First-principles data

crystal	space group	case	functional	remark	result
Ta₂W₃	R3̄m	-3% uniaxial strain along [0001]	MACE-MPA-0 (machine-learned potential)	-	strain-induced change in total energy 14.05 meV per atom; tension-positive uniaxial stress -9.205 GPa
K3NbO4	I-42m	-	r2SCAN meta-GGA	-	single-crystal elastic constant C33 43.40 GPa; single-crystal elastic constant C44 13.47 GPa; VRH Poisson's ratio 0.370; aggregate compressional wave velocity VP 4.343 km s⁻¹; shear sound speed (polycrystalline) 1.971 km s⁻¹; Debye temperature (elastic) 237.2 K
TiNi₂Zn	P4/mmm	-	r2SCAN meta-GGA	-	near-Fermi-level density of states (DOS, window half-width ≈ 0.2 eV) 0.761 states/eV per atom; average Fermi velocity 3.257 10⁵ m/s
InAlO₂	Cm	-	B1WC	-	computed energy band gap 1.71 eV
TlVF₈	Amm2	-	HSE06 hybrid DFT	-	distance from vanadium to the furthest atom in its first coordination sphere 1.953 angstrom
Pb₃CdTe₄	R3̄m	-1.2% biaxial strain in the (0001) plane	DFT (PBEsol)	-	strain-induced change in total energy 1.806 meV per atom; avg. in-plane stress (+ = tension) -0.771 GPa
ZnCdSb₈	P1̄	-	HSE06 hybrid DFT	doubtful: it includes the strain energy of another functional's geometry	E_form 0.05 eV/atom
Zr₄S₂Se₅Te	P3m1	-	DFT-LDA	-	average volume per atom 23.2 Å^3/atom
Hf₅Mn₄Cu	P4/mmm	-	HISS	doubtful: it relaxed to a cell whose proportions differ from the given one's by over 8%	near-Fermi-level density of states (DOS, window half-width ≈ 0.2 eV) 0.412 states/eV per atom; spin polarisation in the vicinity of the Fermi level -20.84 %; largest local magnetic moment (spin contribution) 4.442 μB
Al₃ScO₆	R3̄	-	LAK	doubtful	directionally averaged hole effective mass (harmonic mean) 3.478 m_e
Bi₃In₃ZrTe₈	R3̄m	-	PET-OMAD-S (machine-learned potential)	-	average volume per atom 33.0 Å^3/atom
MoSbF₆	R3̄	-	DFT (PBEsol)	-	average volume per atom 16.2 Å^3/atom